compound & symmetry & method & result \\
\hline
gadolinium chromium fluoride (GdCrF6) & R-3, No. 148 & r²SCAN+U & shortest Cr–F distance 1.91 Å; shortest Gd–F distance 2.23 Å \\
Ag2BaSiTeS3 & P1, No. 1 & r²SCAN+rVV10 & shortest Si–S distance 2.12 Å; shortest Ag–S distance 2.46 Å; shortest Si–Te distance 2.53 Å; shortest Ba–S distance 3.27 Å \\
calcium plutonium telluride (Ca5PuTe6) & C2/m, No. 12 & r²SCAN+rVV10 & shortest Ca–Te distance 3.16 Å; shortest Pu–Te distance 3.20 Å \\
palladium tin chloride (PdSn2Cl6) & P2_1/c, No. 14 & r²SCAN+rVV10 & shortest Pd–Cl distance 2.31 Å; shortest Sn–Cl distance 2.62 Å \\
barium palladium germanide (Ba4Pd3Ge) & Pmm2, No. 25 & r2SCAN & shortest Pd–Ge distance 2.58 Å; minimum Pd–Pd interatomic distance 2.79 Å; shortest Ba–Pd distance 3.16 Å; shortest Ba–Ge distance 3.22 Å \\
kappa-Re4Zr9B & - & r2SCAN & shortest Zr–B distance 2.58 Å; minimum Re–Re interatomic distance 2.68 Å; shortest Zr–Re distance 2.89 Å \\
sodium calcium vanadium fluoride (NaCa2VF8) & Cmmm, No. 65 & r²SCAN+U & shortest V–F distance 1.93 Å; shortest Na–F distance 2.15 Å; shortest Ca–F distance 2.20 Å \\
thallium vanadium chloride (TlVCl3) & P6_3/mmc, No. 194 & r²SCAN+U+rVV10 & shortest V–Cl distance 2.47 Å; shortest Tl–Cl distance 3.44 Å \\
Ag3Te2Se4 & C2/m, No. 12 & r²SCAN+rVV10 & shortest Te–Se distance 2.52 Å; shortest Ag–Se distance 2.60 Å \\
La2Mg4IrCu & Amm2 & r2SCAN & shortest Mg–Ir distance 2.77 Å; shortest Mg–Cu distance 2.82 Å; shortest La–Ir distance 2.91 Å; shortest La–Cu distance 2.96 Å \\
plutonium vanadium nitride (Pu3V2N6) & I4/mmm, No. 139 & r2SCAN & shortest V–N distance 1.79 Å; shortest Pu–N distance 2.37 Å \\
Li-Ag-In compound Li2AgIn & F-43m, No. 216 & r2SCAN & shortest Li–Ag distance 2.83 Å; shortest Li–In distance 2.83 Å; minimum Li–Li interatomic distance 2.83 Å \\
Co-Rh-Al compound CoRh3Al4 & P4/mmm, No. 123 & r2SCAN & shortest Co–Al distance 2.48 Å; shortest Rh–Al distance 2.56 Å \\
MnLiHP2O7 & P-1, No. 2 & r²SCAN+U & shortest H–O distance 1.03 Å; shortest P–O distance 1.50 Å; shortest Li–O distance 1.98 Å; shortest Mn–O distance 2.09 Å \\
MgFeNpO6 & P-31c & r²SCAN+U & shortest Np–O distance 2.01 Å; shortest Fe–O distance 2.06 Å; shortest Mg–O distance 2.07 Å \\
CsTbGeS4 & P21 & r²SCAN+rVV10 & shortest Ge–S distance 2.18 Å; shortest Tb–S distance 2.78 Å; shortest Cs–S distance 3.42 Å \\
Ca2CI & P2/m, No. 10 & r²SCAN+rVV10 & minimum C–C interatomic distance 1.32 Å; shortest Ca–C distance 2.37 Å; shortest Ca–I distance 3.20 Å \\
potassium strontium neptunium chloride (KSr2NpCl8) & P2/m, No. 10 & r²SCAN+U & shortest Np–Cl distance 2.74 Å; shortest Sr–Cl distance 2.84 Å; shortest K–Cl distance 3.00 Å \\
Hf2Pd2Cu2InGa & P-4m2 & r2SCAN & shortest Hf–Cu distance 2.71 Å; shortest Hf–Pd distance 2.71 Å; shortest Pd–Ga distance 2.71 Å; shortest Cu–In distance 2.81 Å \\
cadmium plutonium fluoride (CdPuF5) & C2/c, No. 15 & r²SCAN+U & shortest Cd–F distance 2.17 Å; shortest Pu–F distance 2.23 Å \\
strontium nickel silicide (Sr3Ni2Si3) & Cmcm, No. 63 & r2SCAN & shortest Ni–Si distance 2.30 Å; shortest Sr–Si distance 3.02 Å; shortest Sr–Ni distance 3.10 Å \\
Ni7GeAs2 & I4/mmm, No. 139 & r2SCAN & shortest Ni–As distance 2.34 Å; shortest Ni–Ge distance 2.49 Å; minimum Ni–Ni interatomic distance 2.49 Å \\
Mo-Cr compound Mo5Cr3 & Cmmm, No. 65 & r2SCAN & shortest Mo–Cr distance 2.61 Å; minimum Mo–Mo interatomic distance 2.65 Å \\
C7H14ClN10O6Sm & P-1 & r²SCAN+rVV10 & shortest H–Cl distance 2.16 Å; shortest Sm–O distance 2.30 Å \\